Calculated properties

r2SCAN+rVV10 predicts that trigonal Bi11CmGe12Te36 in P321, trigonal has a crystal density of 6.49 g cm⁻³, a formation energy ΔEcp relative to the most competing phases of 5 meV per atom, an E_coh of 3.09 eV atom⁻¹ and a DOS at the Fermi level of 0.00 per eV per atom.
r2SCAN+rVV10 predicts that triclinic Li2Cr2O7 (lithium dichromate) in P-1, triclinic has a crystal density of 2.82 g cm⁻³ and an E_coh of 4.78 eV atom⁻¹.
DFT (r2SCAN) gives monoclinic AlCsS2 in C2/c, monoclinic a crystal density of 2.97 g cm⁻³, a formation energy ΔEcp relative to the most competing phases of -79 meV per atom and an E_coh of 4.10 eV atom⁻¹.
DFT (r2SCAN) predicts that Mg3MoN4 in Pmn21 has a crystal density of 3.66 g cm⁻³, a formation energy ΔEcp relative to the most competing phases of -79 meV per atom and an E_coh of 4.74 eV atom⁻¹.
DFT (r2SCAN) predicts that orthorhombic Co2P (dicobalt phosphide) in Pnma, orthorhombic has a crystal density of 7.75 g cm⁻³, a formation energy ΔEcp relative to the most competing phases of 50 meV per atom, an E_coh of 4.69 eV atom⁻¹ and a DOS at the Fermi level of 0.26 per eV per atom. In the lab, it shows a density of 7.55 g/cm³ (theoretical density).
r2SCAN+rVV10 gives trigonal O8SSeSn in P-3, trigonal a crystal density of 4.11 g cm⁻³, a formation energy ΔEcp relative to the most competing phases of 31 meV per atom and an E_coh of 4.12 eV atom⁻¹.
DFT (r2SCAN) predicts that tetragonal Ba3Cu4O8Y in P4/mmm, tetragonal has a crystal density of 6.10 g cm⁻³, a formation energy ΔEcp relative to the most competing phases of 19 meV per atom, an E_coh of 5.08 eV atom⁻¹ and a DOS at the Fermi level of 0.26 per eV per atom.
DFT (r2SCAN) gives SrIr2BeB in P4/mmm a crystal density of 9.51 g cm⁻³, a formation energy ΔEcp relative to the most competing phases of 6 meV per atom, an E_coh of 5.82 eV atom⁻¹ and a DOS at the Fermi level of 0.24 per eV per atom.
DFT (r2SCAN) predicts that trigonal La2NdO4 in P3m1, trigonal has a crystal density of 5.73 g cm⁻³.
DFT (r2SCAN) predicts that cubic Be3N3Y in Pm-3n, cubic has a crystal density of 4.43 g cm⁻³, a formation energy ΔEcp relative to the most competing phases of 296 meV per atom and an E_coh of 5.39 eV atom⁻¹.
DFT (r2SCAN) gives hexagonal AsS6Ta3 in P63, hexagonal a crystal density of 6.91 g cm⁻³ and an E_coh of 5.40 eV atom⁻¹.
DFT (r2SCAN) predicts that trigonal Mn9N17Zn9 in P3m1, trigonal has a crystal density of 6.22 g cm⁻³, a formation energy ΔEcp relative to the most competing phases of 46 meV per atom and an E_coh of 3.80 eV atom⁻¹.
DFT (r2SCAN) predicts that Y11ThTa3TcO28 in P2 has a crystal density of 6.52 g cm⁻³, a formation energy ΔEcp relative to the most competing phases of 4 meV per atom and an E_coh of 7.29 eV atom⁻¹.
DFT (r2SCAN) predicts that orthorhombic Bi4O15W3 in Ima2, orthorhombic has a crystal density of 8.92 g cm⁻³, a formation energy ΔEcp relative to the most competing phases of 3 meV per atom and an E_coh of 5.37 eV atom⁻¹.
DFT (r2SCAN) gives tetragonal ordered Ga0.75Al0.25As in I-42m, tetragonal a crystal density of 4.88 g cm⁻³, a formation energy ΔEcp relative to the most competing phases of 3 meV per atom and an E_coh of 3.43 eV atom⁻¹.
r2SCAN+rVV10 predicts that In24GeBi22Te in Pmm2 has a crystal density of 8.63 g cm⁻³, a formation energy ΔEcp relative to the most competing phases of 31 meV per atom, an E_coh of 2.65 eV atom⁻¹ and a DOS at the Fermi level of 0.24 per eV per atom.
DFT (r2SCAN) predicts that hexagonal BSb3Ti5 in P63/mcm, hexagonal has a crystal density of 6.76 g cm⁻³, a formation energy ΔEcp relative to the most competing phases of 2 meV per atom, an E_coh of 4.81 eV atom⁻¹ and a DOS at the Fermi level of 0.37 per eV per atom.
DFT (r2SCAN) predicts that monoclinic Al2Cd2Cu3GaSe2Te8Zn2 in C2, monoclinic has a crystal density of 5.51 g cm⁻³, a formation energy ΔEcp relative to the most competing phases of 32 meV per atom and an E_coh of 3.00 eV atom⁻¹.
r2SCAN+U predicts that orthorhombic O6SbTiV in Pca21, orthorhombic has a crystal density of 5.45 g cm⁻³ and a formation energy ΔEcp relative to the most competing phases of 30 meV per atom.
DFT (r2SCAN) gives orthorhombic AlCaMg in Imma, orthorhombic a crystal density of 2.09 g cm⁻³, a formation energy ΔEcp relative to the most competing phases of 35 meV per atom, an E_coh of 2.68 eV atom⁻¹ and a DOS at the Fermi level of 0.55 per eV per atom.
DFT (r2SCAN) predicts that half-Heusler HfPtGe in F-43m has a crystal density of 12.82 g cm⁻³ and an E_coh of 6.38 eV atom⁻¹.
DFT (r2SCAN) gives rhombohedral Ag12Au7RhZn8 in R3m, rhombohedral a crystal density of 11.94 g cm⁻³, a formation energy ΔEcp relative to the most competing phases of 110 meV per atom, an E_coh of 2.76 eV atom⁻¹ and a DOS at the Fermi level of 0.29 per eV per atom.
DFT (PBEsol) predicts that hexagonal B8Pb2Sc2Zr3 in P-6m2, hexagonal has a crystal density of 7.35 g cm⁻³, a formation energy ΔEcp relative to the most competing phases of 47 meV per atom and a DOS at the Fermi level of 0.24 per eV per atom.
DFT (r2SCAN) gives monoclinic GaMnPdRh in P21/m, monoclinic a crystal density of 9.83 g cm⁻³, a formation energy ΔEcp relative to the most competing phases of 6 meV per atom, an E_coh of 4.55 eV atom⁻¹ and a DOS at the Fermi level of 0.18 per eV per atom.